scission of surface-bound CH<sub>2</sub>CCC into surface-bound CH<sub>2</sub>C and C2 on Ru(10-15) / RPBE//rev-vdW-DF2 (remark: not checked against measurements) / reaction energy (each species adsorbed separately) -0.59 eV
the reaction Mo(HF)(NH)F5* → Mo(NH)F5* + HF* on Mo/N-terminated β-Mo2N(001) / optB88-vdW//rev-vdW-DF2 (remark: this method puts whole depositions too far uphill; a bond is so stretched that an adsorbate may be little more than its pieces) / reaction energy (each species adsorbed separately) -0.23 eV
clean W(110) surface, reaction butanal → C4H7O* + H* (by C-H scission), A = 1.13 nm² per cell / rev-vdW-DF2//r2SCAN+rVV10 (remark: not checked against measurements) / reaction energy (from the separated reactants to the adsorbed products, with the surface annealed) -2.65 eV
CNH<sub>2</sub>(ads) → CNH(ads) + H(ads) on Al<sub>3</sub>Sc(111) with mixed Al/Sc termination / rev-vdW-DF2 (remark: not checked against measurements) / reaction energy (each species adsorbed separately) -0.08 eV
Ta(CH<sub>3</sub>)F<sub>4</sub>(ads) → TaF<sub>4</sub>(ads) + CH<sub>3</sub>(ads) on Al<sub>3</sub>Ta(110) with Al termination / RPBE//rev-vdW-DF2 (remark: this method puts whole depositions too far uphill) / reaction energy (each species adsorbed separately) -0.34 eV
the reaction Al(N(CH3)2)3F* → Al(N(CH3)2)3* + F* on Al-terminated γ-TiAl(110) / r2SCAN+rVV10//rev-vdW-DF2 (remark: this method puts whole depositions too far uphill; the slab's lower magnetic state isn't used) / reaction energy (each species adsorbed separately) 0.25 eV
methylated amorphous SiO2 (a model of SiOCH), with 2.8 Si-CH3 and 1.4 OH per nm², reaction OH* + Hhfac → hfac* + H2O (Hhfac = hexafluoroacetylacetone (enol)), 1.45 nm² cell / ωB97M-V//r2SCAN+rVV10 (remark: not checked against measurements; one patch of a glass that a learned potential made; the slab may have a lower form) / reaction energy (from the separated reactants to the adsorbed products) -0.22 eV / reaction energy (from the separated reactants to the separated products) 0.01 eV / desorption energy of the gaseous product 0.23 eV
SiClF(ads) → SiF(ads) + Cl(ads) on CoSi(100) with mixed Co/Si termination / RPBE//rev-vdW-DF2 (remark: not checked against measurements) / reaction energy (each species adsorbed separately) 0.12 eV
Cu2O(100) with 5.6 bridging OH per nm² (a model of copper's native oxide), reaction O-[C6H11]* + HfCl4 → O-HfCl3* + [C6H11]Cl at a full inhibitor layer of 3-hexyne (bound by hexyne + H* → C6H11*; 2.8 per nm²), less one molecule per cell,, 1.43 nm² cell / rev-vdW-DF2//r2SCAN+rVV10 (remark: not checked against measurements; a surface atom is drawn up, over an unknown barrier; other bonds change too) / reaction energy (from the separated reactants to the separated products) 1.47 eV
clean Mo(110) surface, reaction [CH3S]* + MoO2Cl2 → Cl* + [CH3S]MoO2Cl at a full inhibitor layer of methanethiol (bound by MeSH → CH3S* + ½ H2; 7.8 per nm²), A = 1.54 nm² per cell / optB88-vdW//r2SCAN+rVV10 (remark: not checked against measurements) / reaction energy (from the separated reactants to the adsorbed products) -0.64 eV / reaction energy (from the separated reactants to the separated products) 0.42 eV
CH<sub>3</sub>NH(a) → CH<sub>2</sub>NH(a) + H(a) on the Ni(111) facet / r2SCAN+rVV10//rev-vdW-DF2 (remark: not checked against measurements) / reaction energy (each species adsorbed separately) -0.02 eV
OH- and NH-terminated β-Si<sub>3</sub>N<sub>4</sub>(0001) (6.0 OH/nm², 6.0 NH/nm²), reaction OH* + aniline → NHPh* + H2O, A = 1.50 nm² per cell / ωB97M-V//r2SCAN+rVV10 (remark: not checked against measurements; the slab has a lower form) / reaction energy (from the separated reactants to the adsorbed products) 0.19 eV / reaction energy (from the separated reactants to the separated products) 0.66 eV / reaction energy (from the separated reactants to the separated products, with the surface annealed) 0.30 eV / desorption energy of the gaseous product 0.47 eV